HSE06 run on monoclinic Mn8CaO16 (Pc, monoclinic) finished: calculated band gap = 1.80 eV
r2SCAN run on tetragonal Zn2Ni21B20 (I4/mmm, tetragonal) finished: mean Bader charge (Ni) = 0.21 e, mean Bader charge (Zn) = 0.39 e, mean Bader charge (B) = -0.26 e
r2SCAN run on CeEuCo4Si4 (P4/mmm) finished: mean Bader basin volume (Ce) = 18.5 Å³, mean Bader basin volume (Eu) = 17.3 Å³, mean Bader basin volume (Co) = 13.9 Å³, mean Bader basin volume (Si) = 15.5 Å³
r2SCAN run on trigonal Ga2Pt3NiSc2 (P3m1, trigonal) finished: reflectance (450 nm) = 42 %, reflectance (550 nm) = 48 %, reflectance (633 nm) = 54 %, reflectance (650 nm) = 54 %
r2SCAN run on tetragonal Al3AuPt4La2 (P-4m2, tetragonal) finished: states at the Fermi level = 0.41 per eV per atom
r2SCAN run on orthorhombic Ti2YSi4 (Immm, orthorhombic) (remark: metallic, and in good metals electrons carry most of the heat) finished: bulk over shear modulus = 1.68, longitudinal sound speed = 7.24 km/s, transverse sound speed = 4.17 km/s, mean sound speed = 4.63 km/s, Debye temperature = 541 K, minimum lattice thermal conductivity = 1.3 W/(m K)
r2SCAN run on tetragonal Co9YSi2 (I4_1/amd, tetragonal) finished: volume = 12.2 Å³ per atom
r2SCAN run on MgNi6ZnN2 (Fm-3m) finished: elastic constant (C11) = 345 GPa, elastic constant (C12) = 131 GPa, elastic constant (C44) = 55.4 GPa
r2SCAN run on tetragonal Zn2AuBaP (I4mm, tetragonal) finished: absorption of a small sphere in water (400 to 700 nm) = 12 μm²/μm³, absorption of a small sphere in water (700 to 1350 nm) = 10 μm²/μm³
r2SCAN+rVV10 run on Sn2Sb2Se5 (P-3m1) finished: electron effective mass = 0.23 electron masses
r2SCAN run on Sc2Ir3Si5 (Ibam) finished: unscreened plasma energy of free electrons = 2.54 eV, least unscreened plasma energy over polarisations = 2.30 eV, lowest plasmon = 20.61 eV, sunlight absorbed by an opaque piece = 51 %, daylight through a 10 nm film = 30 %, width of hyperbolic range = 0.00 eV
r2SCAN+rVV10 run on monoclinic AuIrSr6 (C2/m, monoclinic) finished: mean Bader basin volume (Sr) = 36.9 Å³, mean Bader basin volume (Ir) = 63.5 Å³, mean Bader basin volume (Au) = 58.8 Å³
r2SCAN run on orthorhombic FeYC2 (Amm2, orthorhombic) finished: mean Bader charge (Y) = 1.85 e, mean Bader charge (Fe) = 0.39 e, mean Bader charge (C) = -1.12 e
HSE06 run on rhombohedral Pd2KSe3 (R-3m, rhombohedral) finished: calculated least direct gap = 1.20 eV, calculated band gap with spin-orbit coupling = 1.07 eV, calculated least direct gap with spin-orbit coupling = 1.07 eV
r2SCAN run on tetragonal Dy2Ba3O5Cl2 (I4/mmm, tetragonal) finished: electrons per atom (filled shells, Ba 5p) = 5.9, band centre from the valence band top (filled shells, Ba 5p) = -11.31 eV, electrons per atom (filled shells, Dy 5d) = 1.4, band centre from the valence band top (filled shells, Dy 5d) = -1.94 eV, electrons per atom (filled shells, O 2p) = 5.1, band centre from the valence band top (filled shells, O 2p) = -1.25 eV
r2SCAN run on monoclinic PtTl2Rb2O6 (C2/m, monoclinic) finished: electrons per atom (filled shells, Pt 5d) = 7.6, band centre from the valence band top (filled shells, Pt 5d) = -3.49 eV, electrons per atom (filled shells, O 2p) = 4.9, band centre from the valence band top (filled shells, O 2p) = -2.72 eV